Relaxed structures from a DFT study of interstitial Na at the threading mixed (a+c) dislocation in GaN (P63mc)

They can include metastable forms and reference structures, such as a clean host or a free molecule. Learned potentials proposed many of the starting structures, and made any amorphous part.

The defect in the dipole's cell (Ga336N336Na, net moment 1 μB), relaxed in r2SCAN:
673
Lattice="19.2073 -19.3712 2.4399 18.9034 19.3712 -3.2153 0 0 10.3674" pbc="T T T"
N 21.728 9.216 -1.763
N 16.995 11.993 -1.784
N 23.364 11.994 -1.77
N 20.207 11.98 -1.708
N 15.631 14.837 -1.567
N 18.834 14.756 -1.56
N 21.982 14.759 -1.586
Ga 28.044 7.451 -1.521
Ga 13.692 10.144 -1.504
Ga 15.306 7.281 -1.364
Ga 26.462 10.164 -1.371
N 20.678 17.541 -1.361
N 17.513 17.58 -1.316
Ga 26.616 4.718 -1.157
Ga 24.918 7.426 -1.212
Ga 16.916 10.104 -1.23
Ga 23.317 10.157 -1.166
Ga 15.376 12.914 -1.183
Ga 24.963 12.917 -1.166
Ga 18.556 7.345 -1.131
Ga 21.763 7.388 -1.086
Ga 20.138 10.126 -1.117
Ga 23.498 4.656 -0.968
Ga 18.621 12.884 -1.045
Ga 21.811 12.904 -1.046
Ga 20.325 4.615 -0.932
Ga 20.448 15.676 -0.861
Ga 25.423 1.932 -0.759
Ga 28.59 2.075 -0.838
Ga 17.329 15.704 -0.845
Ga 22.269 1.876 -0.683
Ga 35.362 0.981 -0.56
Ga 32.207 1.218 -0.58
Ga 19.147 18.466 -0.624
N 32.573 4.78 -0.377
N 7.087 4.644 -0.273
Ga 12.846 0.545 -0.135
Ga 34.168 3.776 -0.096
N 10.363 4.58 -0.106
N 8.859 7.392 -0.067
Ga 9.891 0.849 0.038
Ga 3.595 0.929 0.091
Ga 6.751 0.921 0.06
N 10.511 10.188 0.102
N 29.549 4.814 0.243
N 12.127 7.319 0.229
Ga 16.766 -3.796 0.289
Ga 5.455 3.703 0.279
Ga 8.664 3.673 0.34
N 13.738 4.403 0.417
N 27.981 7.48 0.418
Ga 7.21 6.474 0.452
N 13.751 10.157 0.458
Ga 11.935 3.58 0.564
Ga 10.431 6.421 0.643
N 15.341 7.274 0.605
N 26.414 10.189 0.572
Ga 31.221 -6.391 0.655
N 12.201 -4.772 0.719
Ga 31.182 4.104 0.703
N 24.892 7.426 0.733
N 16.94 10.12 0.733
Ga 15.389 -6.587 0.816
N 26.586 4.705 0.783
N 18.571 7.332 0.83
N 20.132 10.137 0.839
N 23.291 10.172 0.783
N 15.411 12.979 0.779
N 24.913 12.952 0.782
N 10.648 -7.438 0.88
N 17.117 4.505 0.915
Ga 29.606 6.617 0.87
N 21.759 7.383 0.866
Ga 12.087 9.209 0.874
N 18.605 12.92 0.912
N 21.777 12.933 0.906
N 20.346 4.588 1.026
N 23.5 4.642 0.981
Ga 13.68 6.291 1.029
N 28.635 2.029 1.111
Ga 28.025 9.279 1.055
Ga 13.667 12.07 1.082
N 17.227 15.742 1.1
N 20.388 15.715 1.09
N 7.566 -7.387 1.242
Ga 13.84 -4.055 1.174
N 33.551 -1.643 1.19
N 25.433 1.922 1.193
Ga 15.294 9.164 1.215
Ga 12.279 -6.582 1.327
N 9.239 -4.666 1.272
N 15.988 1.65 1.328
N 19.137 1.789 1.3
N 22.289 1.851 1.271
Ga 26.503 6.543 1.295
Ga 24.891 9.253 1.342
N 19.095 18.504 1.328
N 27.223 -0.736 1.444
N 30.289 -0.516 1.378
N 35.39 1.054 1.399
N 32.258 1.311 1.362
Ga 28.188 3.855 1.37
Ga 16.958 6.395 1.407
Ga 18.529 9.193 1.432
Ga 16.965 11.964 1.431
Ga 10.698 -9.239 1.493
N 6.192 -4.607 1.518
N 24.152 -0.895 1.531
Ga 20.192 6.452 1.544
Ga 23.369 6.491 1.505
Ga 21.732 9.226 1.469
Ga 20.193 11.97 1.519
Ga 23.366 11.991 1.465
N 11.203 -1.983 1.559
N 21.021 -0.951 1.601
Ga 15.572 3.524 1.559
Ga 25.111 3.766 1.638
Ga 21.96 14.746 1.646
N 8.076 -1.845 1.697
N 14.744 -1.361 1.683
N 17.864 -1.047 1.687
Ga 18.791 3.658 1.72
Ga 21.977 3.709 1.734
Ga 18.796 14.739 1.668
Ga 15.612 14.76 1.656
Ga 9.177 -6.503 1.783
Ga 10.84 -3.82 1.849
N 26.019 -3.644 1.808
Ga 33.612 -3.415 1.772
N 28.959 -3.34 1.751
N 4.929 -1.827 1.795
N 12.823 0.576 1.794
N 34.145 3.862 1.839
N 22.922 -3.699 1.854
Ga 35.231 -0.795 1.872
Ga 27.083 1.107 1.897
Ga 17.502 17.549 1.916
Ga 20.657 17.521 1.868
N 19.813 -3.743 1.968
Ga 32.089 -0.583 1.954
N 3.618 0.95 2.045
N 6.773 0.947 2.013
N 9.903 0.89 1.988
Ga 20.768 0.921 2.028
Ga 23.921 0.972 1.97
Ga 30.351 1.486 1.99
N 23.078 -14.721 2.138
N 21.592 -6.49 2.137
N 24.777 -6.463 2.089
Ga 7.793 -3.703 2.149
Ga 28.861 -1.538 2.134
Ga 17.642 0.84 2.072
N 19.909 -14.72 2.214
N 24.826 -11.969 2.242
N 23.254 -9.231 2.225
N 28.024 -6.391 2.202
Na 30.928 -4.142 2.154
N 16.74 -3.879 2.224
Ga 25.786 -1.764 2.227
Ga 14.644 0.585 2.231
Ga 33.857 2.014 2.173
N 5.479 3.727 2.236
N 21.628 -11.982 2.265
N 20.081 -9.252 2.336
N 26.475 -9.201 2.279
N 18.453 -6.54 2.341
Ga 4.679 -3.686 2.292
Ga 22.646 -1.829 2.299
N 8.694 3.707 2.302
N 16.785 -14.665 2.406
N 18.471 -11.974 2.432
Ga 19.508 -1.878 2.391
Ga 12.873 -1.393 2.395
Ga 9.718 -0.995 2.391
N 7.234 6.495 2.411
Ga 27.693 -4.477 2.518
Ga 16.366 -2.033 2.507
Ga 3.391 -0.913 2.538
Ga 6.548 -0.922 2.475
N 11.967 3.606 2.521
N 31.065 3.766 2.511
Ga 19.639 -18.441 2.588
N 16.93 -9.26 2.605
N 31.366 -6.398 2.628
Ga 21.419 -4.624 2.627
Ga 24.535 -4.585 2.554
N 10.468 6.438 2.609
Ga 11.566 1.71 2.715
Ga 8.397 1.828 2.737
Ga 5.234 1.861 2.737
Ga 21.489 -15.676 2.751
N 15.336 -11.939 2.75
Ga 23.212 -7.375 2.787
Ga 26.429 -7.317 2.818
N 15.331 -6.56 2.754
Ga 18.351 -4.686 2.822
Ga 2.074 1.858 2.777
N 29.548 6.548 2.806
N 12.135 9.199 2.85
Ga 18.348 -15.669 2.871
Ga 20.064 -12.915 2.948
Ga 23.225 -12.901 2.853
Ga 21.688 -10.153 2.917
Ga 24.867 -10.119 2.882
Ga 20.068 -7.414 2.916
Ga 7.108 4.624 2.949
Ga 32.672 4.685 2.872
Ga 28.075 -10.11 3.02
N 13.786 -9.24 3.002
N 13.717 -3.772 2.991
N 13.741 6.297 3.008
N 27.978 9.248 2.994
Ga 18.545 -10.165 3.107
Ga 29.729 -7.248 3.094
Ga 10.365 4.541 3.106
Ga 8.853 7.39 3.147
N 13.828 12.014 3.083
Ga 16.938 -12.888 3.184
N 12.207 -11.893 3.192
Ga 16.957 -7.443 3.215
N 26.451 6.498 3.238
N 15.353 9.144 3.185
N 12.215 -6.524 3.266
Ga 15.302 -4.722 3.31
N 28.096 3.761 3.309
N 24.865 9.236 3.287
Ga 10.498 10.209 3.292
Ga 15.411 -10.145 3.44
N 10.641 -9.204 3.434
N 16.992 6.372 3.371
Ga 12.084 7.302 3.437
N 18.555 9.186 3.392
N 21.731 9.216 3.42
N 17.022 11.973 3.398
N 23.368 11.994 3.413
N 15.532 3.524 3.505
Ga 29.696 4.754 3.49
N 20.188 6.428 3.5
N 23.34 6.461 3.454
N 20.217 11.977 3.474
Ga 13.833 -12.801 3.592
N 25.053 3.715 3.584
Ga 13.76 4.418 3.646
N 15.74 14.814 3.585
N 18.857 14.758 3.622
N 21.991 14.76 3.596
Ga 13.838 -7.446 3.66
N 9.114 -6.459 3.725
N 33.237 -3.495 3.66
N 18.759 3.624 3.679
N 21.933 3.668 3.687
Ga 28.045 7.454 3.663
Ga 13.726 10.123 3.652
N 10.74 -3.734 3.783
N 35.187 -0.78 3.819
Ga 15.312 7.273 3.816
Ga 26.463 10.165 3.812
N 20.681 17.542 3.823
Ga 12.269 -10.106 3.862
N 32.102 -0.603 3.89
N 23.865 0.923 3.927
N 27.031 1.057 3.858
N 30.298 1.367 3.935
N 17.519 17.576 3.873
Ga 12.352 -4.725 3.966
N 17.595 0.795 4.022
N 20.718 0.871 3.981
Ga 26.614 4.726 4.026
Ga 24.918 7.428 3.972
Ga 16.928 10.095 3.955
Ga 23.319 10.157 4.017
Ga 15.427 12.919 3.994
Ga 24.965 12.917 4.017
Ga 10.716 -7.415 4.125
N 7.721 -3.652 4.094
N 28.825 -1.545 4.084
N 33.854 2.079 4.123
Ga 17.079 4.551 4.129
Ga 18.559 7.341 4.052
Ga 21.763 7.389 4.097
Ga 20.142 10.124 4.066
Ga 18.635 12.885 4.133
Ga 21.817 12.904 4.136
N 4.618 -3.643 4.241
N 25.74 -1.812 4.19
N 14.605 0.553 4.164
Ga 23.494 4.663 4.216
N 19.457 -1.935 4.345
N 22.595 -1.882 4.254
N 12.817 -1.32 4.33
N 9.656 -0.942 4.349
Ga 28.579 2.101 4.339
Ga 20.324 4.615 4.252
Ga 17.334 15.693 4.34
Ga 20.456 15.676 4.321
Ga 33.567 -1.629 4.433
N 6.487 -0.874 4.429
Ga 25.406 1.956 4.425
N 19.659 -18.413 4.544
Ga 7.592 -7.385 4.484
Ga 9.27 -4.69 4.517
N 24.521 -4.625 4.512
N 27.697 -4.547 4.485
N 16.363 -2.114 4.455
N 3.335 -0.872 4.49
Ga 19.114 1.83 4.526
Ga 22.264 1.879 4.5
N 21.372 -4.67 4.577
Ga 30.273 -0.493 4.64
Ga 35.379 1.009 4.64
Ga 32.202 1.256 4.607
Ga 15.969 1.724 4.552
Ga 19.146 18.464 4.559
N 21.505 -15.655 4.704
N 23.192 -7.393 4.742
Ga 31.52 -3.853 4.693
Ga 27.218 -0.708 4.708
N 11.502 1.793 4.671
N 2.023 1.896 4.729
N 5.187 1.898 4.69
N 8.356 1.874 4.692
N 18.354 -15.633 4.819
N 23.233 -12.887 4.806
N 24.874 -10.118 4.84
N 26.44 -7.337 4.786
N 18.272 -4.747 4.765
Ga 6.186 -4.621 4.755
Ga 29.143 -3.331 4.82
Ga 11.152 -2.07 4.795
Ga 21.005 -0.915 4.83
Ga 24.14 -0.867 4.761
N 32.573 4.782 4.808
N 20.055 -12.9 4.896
N 21.672 -10.153 4.867
N 20.021 -7.437 4.862
Ga 8.046 -1.878 4.925
Ga 14.719 -1.28 4.922
Ga 17.849 -0.987 4.911
N 7.086 4.641 4.909
N 28.111 -10.101 4.986
Ga 26.071 -3.61 5.037
Ga 4.903 -1.847 5.025
Ga 12.846 0.544 5.048
N 16.908 -12.866 5.125
N 18.508 -10.167 5.051
N 29.785 -7.237 5.106
Ga 22.926 -3.668 5.087
Ga 34.171 3.786 5.091
N 10.363 4.576 5.077
N 8.858 7.38 5.112
N 16.885 -7.477 5.157
N 15.181 -4.816 5.246
Ga 19.812 -3.705 5.204
Ga 9.891 0.848 5.221
Ga 6.751 0.92 5.244
Ga 18.129 -17.486 5.302
Ga 24.778 -6.427 5.309
Ga 3.596 0.928 5.275
N 10.516 10.153 5.259
Ga 19.965 -14.747 5.449
Ga 23.117 -14.742 5.367
N 15.354 -10.165 5.38
Ga 21.599 -6.462 5.367
Ga 28.033 -6.35 5.413
N 29.55 4.81 5.429
N 12.127 7.305 5.412
N 13.764 -12.845 5.531
Ga 21.661 -11.986 5.498
Ga 24.84 -11.968 5.468
Ga 23.267 -9.213 5.455
Ga 26.47 -9.179 5.5
Ga 16.767 -3.795 5.473
Ga 5.455 3.702 5.462
Ga 8.663 3.67 5.523
Ga 16.86 -14.706 5.647
Ga 20.111 -9.239 5.573
N 13.761 -7.482 5.599
Ga 18.479 -6.511 5.581
N 13.738 4.395 5.599
Ga 7.207 6.468 5.634
N 27.982 7.478 5.602
N 13.778 10.09 5.627
Ga 18.525 -11.987 5.671
Ga 11.934 3.576 5.746
N 12.206 -10.136 5.801
Ga 16.979 -9.268 5.847
Ga 10.429 6.412 5.827
N 15.35 7.252 5.789
N 26.415 10.188 5.756
N 12.202 -4.771 5.902
Ga 31.182 4.101 5.886
N 24.895 7.423 5.917
N 16.947 10.106 5.922
Ga 15.401 -11.973 5.992
Ga 15.391 -6.586 6
N 26.59 4.698 5.968
N 18.575 7.325 6.015
N 20.137 10.132 6.022
N 23.294 10.17 5.967
N 15.435 12.95 5.963
N 24.915 12.952 5.965
N 10.649 -7.437 6.063
Ga 31.434 -6.436 6.1
N 17.122 4.497 6.099
Ga 29.606 6.614 6.054
N 21.763 7.379 6.05
Ga 12.092 9.185 6.058
N 18.621 12.913 6.093
N 21.783 12.932 6.09
Ga 13.845 -9.269 6.246
N 20.349 4.585 6.21
N 23.505 4.637 6.166
Ga 13.682 6.28 6.213
Ga 28.026 9.278 6.238
N 28.643 2.014 6.292
Ga 13.792 11.918 6.342
N 17.259 15.723 6.299
N 20.4 15.713 6.274
Ga 12.275 -11.93 6.435
N 7.567 -7.386 6.425
N 31.875 -4.472 6.418
Ga 13.841 -4.054 6.358
N 33.577 -1.648 6.366
N 25.446 1.908 6.382
Ga 15.314 9.127 6.407
Ga 12.28 -6.581 6.511
N 9.24 -4.666 6.455
N 32.257 1.299 6.547
N 15.99 1.647 6.513
N 19.14 1.786 6.484
N 22.295 1.846 6.456
Ga 26.505 6.538 6.48
Ga 24.893 9.25 6.526
N 19.092 18.501 6.512
N 30.308 -0.545 6.563
N 35.393 1.039 6.594
Ga 28.191 3.844 6.557
Ga 16.965 6.384 6.593
Ga 18.537 9.186 6.617
Ga 16.991 11.955 6.615
Ga 23.37 11.989 6.649
Ga 10.699 -9.238 6.677
N 6.196 -4.607 6.701
N 11.204 -1.983 6.743
N 24.166 -0.903 6.715
N 27.255 -0.769 6.653
Ga 15.574 3.52 6.744
Ga 20.195 6.448 6.728
Ga 23.372 6.487 6.689
Ga 21.736 9.222 6.653
Ga 20.202 11.965 6.703
Ga 33.52 -3.527 6.806
N 28.94 -3.383 6.763
N 21.028 -0.954 6.785
Ga 25.117 3.757 6.825
Ga 18.815 14.732 6.848
Ga 21.968 14.745 6.829
Ga 15.623 14.77 6.812
N 8.077 -1.845 6.88
N 14.746 -1.363 6.867
N 17.868 -1.049 6.871
Ga 18.794 3.654 6.905
Ga 21.98 3.706 6.919
Ga 9.178 -6.502 6.966
Ga 10.841 -3.82 7.033
N 22.953 -3.7 7.04
N 26.101 -3.653 6.996
N 4.93 -1.827 6.979
N 12.824 0.575 6.977
N 34.143 3.856 7.024
Ga 35.217 -0.825 7.075
Ga 32.111 -0.615 7.137
Ga 27.103 1.093 7.096
Ga 17.494 17.542 7.089
Ga 20.656 17.52 7.05
N 19.826 -3.744 7.152
N 3.618 0.949 7.229
N 6.773 0.946 7.197
N 9.904 0.889 7.172
Ga 20.772 0.918 7.213
Ga 23.927 0.967 7.157
Ga 30.365 1.483 7.188
N 18.08 -17.444 7.254
N 23.079 -14.721 7.321
N 21.599 -6.488 7.319
N 24.79 -6.463 7.268
Ga 7.795 -3.703 7.333
Ga 28.91 -1.562 7.344
Ga 17.644 0.838 7.257
N 19.912 -14.716 7.397
N 21.629 -11.98 7.448
N 24.826 -11.97 7.424
N 23.258 -9.229 7.408
N 28.051 -6.429 7.385
N 16.745 -3.879 7.408
Ga 25.796 -1.769 7.423
Ga 14.645 0.583 7.415
Ga 33.857 2.006 7.356
N 5.476 3.723 7.42
N 20.083 -9.25 7.52
N 26.477 -9.21 7.461
N 18.457 -6.54 7.524
Ga 4.684 -3.686 7.475
Ga 22.655 -1.83 7.486
N 8.693 3.704 7.485
N 16.788 -14.661 7.59
N 18.473 -11.972 7.616
Ga 19.513 -1.879 7.575
Ga 12.874 -1.393 7.579
Ga 9.719 -0.995 7.575
N 7.225 6.482 7.593
Ga 24.57 -4.587 7.741
Ga 16.369 -2.033 7.691
Ga 3.392 -0.914 7.722
Ga 6.549 -0.922 7.659
N 11.966 3.604 7.704
N 31.062 3.753 7.696
Ga 19.643 -18.438 7.774
N 16.931 -9.259 7.789
Ga 21.436 -4.623 7.811
Ga 27.744 -4.541 7.761
N 10.464 6.431 7.794
Ga 21.49 -15.675 7.935
N 15.336 -11.938 7.934
N 15.332 -6.56 7.938
Ga 11.567 1.708 7.899
Ga 8.398 1.826 7.921
Ga 5.233 1.858 7.921
Ga 23.224 -12.902 8.036
Ga 23.216 -7.372 7.97
Ga 26.424 -7.333 8.001
N 31.418 -6.588 8.02
Ga 18.358 -4.685 8.005
Ga 2.073 1.857 7.961
N 29.547 6.541 7.99
N 12.12 9.193 8.034
Ga 18.352 -15.661 8.057
Ga 20.066 -12.912 8.132
Ga 21.689 -10.151 8.101
Ga 24.865 -10.124 8.066
Ga 20.072 -7.412 8.099
Ga 7.104 4.616 8.133
Ga 32.67 4.678 8.056
Ga 28.072 -10.132 8.198
N 13.787 -9.24 8.186
N 13.72 -3.772 8.175
N 13.74 6.296 8.191
N 27.977 9.245 8.178
Ga 18.546 -10.163 8.29
Ga 29.665 -7.352 8.321
Ga 10.365 4.537 8.29
Ga 8.84 7.37 8.333
N 13.773 12.04 8.285
Ga 16.939 -12.885 8.369
N 12.207 -11.893 8.376
Ga 16.959 -7.442 8.398
N 12.216 -6.524 8.45
N 26.452 6.492 8.422
N 15.331 9.159 8.377
Ga 15.305 -4.722 8.493
Ga 31.678 -4.679 8.511
N 28.097 3.742 8.497
N 24.864 9.234 8.471
Ga 10.458 10.155 8.498
Ga 15.412 -10.144 8.624
N 10.642 -9.204 8.618
N 16.988 6.377 8.557
N 23.341 6.457 8.638
Ga 12.083 7.298 8.622
N 18.547 9.192 8.577
N 33.348 -3.548 8.716
N 15.532 3.524 8.69
Ga 29.692 4.746 8.674
N 20.186 6.429 8.684
Ga 13.832 -12.799 8.777
Ga 13.839 -7.445 8.844
N 25.058 3.7 8.77
Ga 13.761 4.419 8.831
N 9.115 -6.459 8.909
N 18.759 3.625 8.863
N 21.935 3.665 8.871
Ga 12.269 -10.106 9.046
N 10.741 -3.733 8.966
N 35.152 -0.821 9.023
N 27.057 1.008 9.049
Ga 12.354 -4.725 9.149
N 32.116 -0.635 9.075
N 23.871 0.914 9.111
N 30.296 1.319 9.12
N 17.597 0.795 9.206
N 20.721 0.87 9.165
Ga 10.717 -7.415 9.309
N 7.723 -3.651 9.277
N 28.915 -1.733 9.287
N 14.606 0.554 9.347
N 33.847 2.07 9.304
Ga 17.078 4.554 9.313
N 4.623 -3.643 9.424
N 22.602 -1.883 9.438
N 25.754 -1.832 9.374
N 19.459 -1.936 9.528
N 12.818 -1.319 9.513
N 9.656 -0.942 9.533
N 16.363 -2.115 9.639
Ga 33.511 -1.778 9.576
N 6.487 -0.874 9.613
N 19.66 -18.413 9.728
Ga 7.594 -7.386 9.667
Ga 9.271 -4.69 9.701
N 24.52 -4.632 9.69
N 27.704 -4.588 9.692
N 3.335 -0.872 9.675
Ga 15.97 1.724 9.735
Ga 19.116 1.83 9.71
N 21.371 -4.671 9.758
Ga 30.298 -0.566 9.819
N 21.503 -15.656 9.888
N 23.178 -7.397 9.924
N 18.271 -4.748 9.947
Ga 6.189 -4.621 9.939
Ga 24.154 -0.874 9.949
Ga 27.281 -0.788 9.881
N 11.502 1.795 9.855
N 2.021 1.894 9.914
N 5.187 1.898 9.874
N 8.356 1.875 9.876
N 18.352 -15.637 10.005
N 23.228 -12.892 9.99
N 24.861 -10.13 10.023
N 20.016 -7.438 10.046
N 26.396 -7.363 9.963
Ga 11.152 -2.069 9.978
Ga 21.009 -0.917 10.014
N 20.053 -12.902 10.08
N 21.667 -10.156 10.051
Ga 8.047 -1.877 10.108
Ga 14.719 -1.28 10.106
Ga 17.85 -0.988 10.094
N 18.505 -10.169 10.234
N 28.084 -10.141 10.164
N 30.937 -4.547 10.231
Ga 26.08 -3.627 10.23
Ga 4.904 -1.847 10.208
N 16.906 -12.868 10.31
N 16.883 -7.478 10.34
N 29.635 -7.379 10.266
Ga 22.928 -3.672 10.27
Ga 29.24 -3.544 10.274
N 15.18 -4.817 10.429
Ga 19.811 -3.706 10.387
Ga 18.127 -17.491 10.488
Ga 24.76 -6.433 10.497
Ga 19.963 -14.749 10.633
Ga 23.114 -14.746 10.551
N 15.351 -10.167 10.564
Ga 23.26 -9.216 10.638
Ga 21.593 -6.462 10.552
Ga 27.975 -6.394 10.607
N 13.762 -12.851 10.716
Ga 21.658 -11.988 10.682
Ga 24.834 -11.976 10.652
Ga 26.456 -9.198 10.684
Ga 16.859 -14.709 10.831
Ga 20.107 -9.241 10.757
N 13.76 -7.484 10.783
Ga 18.476 -6.511 10.765
Ga 18.523 -11.988 10.855
N 12.204 -10.139 10.985
Ga 16.977 -9.27 11.031
Ga 15.398 -11.976 11.176
Ga 13.843 -9.271 11.43
Ga 12.274 -11.934 11.619
N 18.071 -17.454 12.439
